Task: estimate the PBEsol result for trigonal TaWN (P3m1).
Answer: density of states within about 0.2 eV of the Fermi level 0.578 states/eV per atom, mean Fermi velocity 6.257 10⁵ m/s, shear modulus (Hill average) 105.4 GPa, Young's modulus (Hill average) 284.7 GPa, elastic constant C11 446.9 GPa and elastic constant C12 192.5 GPa

Task: estimate the revPBE result for tetragonal ZrTaC2 (P4/nmm).
Answer: density of states within about 0.2 eV of the Fermi level 0.231 states/eV per atom

Q: What does LDA give for Li2CN2 (I4/mmm) (-3% biaxial strain in the (001) plane)?
A: The hole mass (harmonic mean over directions) is 1.012 m_e, the energy relative to the unstrained cell is 5.451 meV/atom and the mean in-plane stress, positive in tension is -2.478 GPa.

Q: What does WC give for cubic TiBr2 (Fm-3m)?
A: The magnetic moment is 0.67 μB/atom.